Calculated properties

Q: What does r²SCAN give for a Ga DB (N_3 back-bonds) with added H near the Al2O3/Al0.25Ga0.75N(0001) interface (0.8 Å into the Al0.25Ga0.75N from interface 1, the Ga face, (0001), of Al0.25Ga0.75N against Al2O3) (remark: one site in one model; a lower structure may be missing; the passivant doesn't stay bonded at the defect; the defect moves or rebonds away from this site; its depth differs with its charge; not checked against measurements)?
A: The E_bind of H (isolated-atom reference, positive = stable against loss of the atom), same charge +1 with and without the atom is 1.10 eV.

Task: estimate the HSE06 result for a C vacancy with added H near the interface of nitrided SiO2 on the polar faces of 4H-SiC (3.8 Å into the 4H-SiC from interface 1, the Si face, (0001), of 4H-SiC against nitrided SiO2) (remark: one site in one model; the passivant doesn't stay bonded at the defect; the defect moves or rebonds away from this site; not checked against measurements).
Answer: E_bind of H (isolated-atom reference, positive = stable against loss of the atom), same charge -1 with and without the atom 2.54 eV, E_bind of H (isolated-atom reference, positive = stable against loss of the atom), same charge -2 with and without the atom 1.71 eV and binding energy relative to an isolated H atom with the Fermi level at the conduction band minimum of 4H-SiC (positive = bound) 1.90 eV